Computed values

* Sr₂YRh₄Sb₃ (P-4m2), neutral Sb vacancy (V_Sb) (5-fold site), simulation box of 30 atoms: r²SCAN average DOS within approximately ±0.4 eV of the Fermi level 0.596 states/eV per atom
* TiNbMoGa (P4mm): optB86b-vdW average DOS within approximately ±0.4 eV of the Fermi level 0.542 states/eV per atom
* ZrTiSi (I4/mmm), (001) face, 22.0-Å-thick slab: HSE (remark: doubtful: it includes the strain energy of another functional's geometry) E_surf 1.9 J/m²
* AgGaSe2 (P-4m2), Cd substituting for Ga, 1 in 8: r²SCAN substitutional energy 0.5 eV
* ZrTi₃CrC₅ (R3m), neutral Zr vacancy (V_Zr), simulation box of 40 atoms: HSE average DOS within approximately ±0.4 eV of the Fermi level 0.265 states/eV per atom
* Hf2Zr2S5Te3 (P1): HSE06+D3(BJ) average DOS within approximately ±0.4 eV of the Fermi level 0.110 states/eV per atom
* SnTe₃ (P4/mmm): r2SCAN+rVV10 (remark: doubtful) average vF 10.29 10⁵ m/s
* MgCrO3 (R-3), (10-11) surface, 8.2 Å film: r²SCAN max. atomic spin moment ms 2.289 Bohr magnetons
* Ca₄PdAu₂Ag (R-3m): GGA-PBEsol average DOS within approximately ±0.2 eV of the Fermi level 0.623 states/eV per atom, Hill shear modulus 21.55 GPa, Young's modulus (Voigt–Reuss–Hill average) 57.01 GPa, elastic stiffness coefficient c11 84.79 GPa, elastic stiffness coefficient c12 40.09 GPa, elastic stiffness coefficient c13 35.04 GPa
* W5Mo3 (R32): OFR2 average DOS within approximately ±0.4 eV of the Fermi level 0.507 states/eV per atom
* Na₂ZnGe₂Se₆ (Fmmm), P on the Se site (P_Se) (2-fold site), site fraction 1/24: r²SCAN total spin moment per cell 1 Bohr magnetons, max. atomic spin moment ms 0.453 Bohr magnetons
* IrCo (R-3m), (0001) face, 8.3-Å-thick slab: GGA-PBEsol E_surf 2.2 J/m²